crystal, space group, system, theory, remark, result
trigonal HgMn3Se3Te, P3m1, "AFM, alternating (11-20) planes", MVS, -, maximum local spin moment 4.418 Bohr magnetons
monoclinic InPbSb, Cm, -, r²SCAN, -, density of states within about 0.4 eV of the Fermi energy 0.441 states/eV per atom
monoclinic CdHfNbC, P2/m, -, HSE, -, volume per atom 16.6 Å3/atom
hexagonal MoIr3Co2, P-6m2, -, DFT-LDA, doubtful: it includes the strain energy of another functional's geometry, enthalpy of formation -0.03 eV/atom
MgSiAsP, Cc, P1 order with 67% unlike pairs, r²SCAN, -, volume per atom 22.0 Å3/atom
orthorhombic Ba4BiI5, Immm, shear strain of +2.25% between the [010] and [001] directions, HSE, -, calculated bandgap energy 1.88 eV
Na2H11PO8, Pmn21, -1.5% uniaxial strain along [100], PBEsol+D3(BJ), -, calculated Eg (direct) 5.569 eV
monoclinic C7H4NiO2S7, C2/c, at 2 gigapascals, r2SCAN+D3(BJ), -, maximum first-shell bond length around hydrogen 1.090 Å; relative change in volume ΔV/V0 -9.981 %
Fe6PtPdNi2, P4mm, -3% biaxial strain in the (001) plane, HSE, -, calculated bandgap energy 0.00 eV
tetragonal CoPd4Ni2Ag, P4mm, lattice fixed to that of CoPd4Ni2Cu, HSE, -, net magnetic moment μ 0.71 μ_B/atom
hexagonal TaNi7, P-6m2, -, LDA (VWN), -, density of states within about 0.2 eV of the Fermi energy 1.361 states/eV per atom
tetragonal MnRu2Co, I4/mmm, lattice fixed to that of MnFe2Co, r²SCAN, -, density of states within about 0.2 eV of the Fermi energy 0.931 states/eV per atom; avg. Fermi velocity vF 4.776 10⁵ m/s; spin polarization P close to the Fermi level -5.80 %; maximum local spin moment 1.832 Bohr magnetons
orthorhombic Ta2MoO8, Cmm2, shear strain of +2.25% between the [010] and [001] directions, r²SCAN, -, shear stress component 1.133 GPa
cubic SrCu3Ge4O12, Im-3, lattice fixed to that of SrCu3Sn4O12, MACE-MPA-0 (machine-learned potential), -, vL (polycrystal) 4.427 km/s; aggregate shear-wave velocity VS 1.817 km/s; θD from elastic constants 268.6 K
tetragonal Pt3Ni4Cu, I4/mmm, at 10 gigapascals, rVV10, -, calculated bandgap energy 0.00 eV
rhombohedral gallium monosulfide (GaS), R-3m, +2.4% uniaxial strain parallel to [11-20], r2SCAN+D3(BJ), -, harmonic average of the effective mass of holes over crystal directions 0.449 m₀; total energy per atom referenced to zero strain 3.927 meV atom⁻¹; tension-positive uniaxial stress 2.434 GPa
monoclinic LaAg5S4, C2/m, -, r²SCAN, -, cell length a 8.166 Å; cell length b 14.09 Å; lattice parameter c 4.259 Å; density ρ 6.034 g/cc; average distance from each atom to its closest neighbor 2.548 Å; lattice angle β of the conventional cell 115.1 deg
monoclinic RuNiGeSi, P2_1, -, GGA-PBEsol, -, volume per atom 12.6 Å3/atom
hexagonal Ni6In2BiSb, P-6m2, -, GGA-PBEsol, -, density of states within about 0.2 eV of the Fermi energy 0.604 states/eV per atom
Zr5VC6, C2/m, -, r²SCAN, doubtful: two programs disagree under PBEsol, cell length b 9.819 Å
orthorhombic Ni5Ag3, Pmm2, -, r²SCAN, -, density of states within about 0.2 eV of the Fermi energy 0.868 states/eV per atom; spin polarization P close to the Fermi level -60.69 %; maximum local spin moment 0.735 Bohr magnetons
KSnAs, P63mc, on the lattice of KSnSb, HSE06@PBE, -, calculated Eg (direct) 0.660 eV
tetragonal Tl2ZnSnSe4, I-42m, -, SevenNet-0 (machine-learned potential), without LO-TO splitting, highest-frequency Γ mode without LO–TO splitting 216 cm-1
FeCo4Pt, P6/mmm, +1.5% shear strain between [0001] and [11-20], r²SCAN, -, spin polarization P close to the Fermi level -64.39 %; maximum local spin moment 3.064 Bohr magnetons; total energy per atom referenced to zero strain 0.094 meV atom⁻¹; shear stress component 0.156 GPa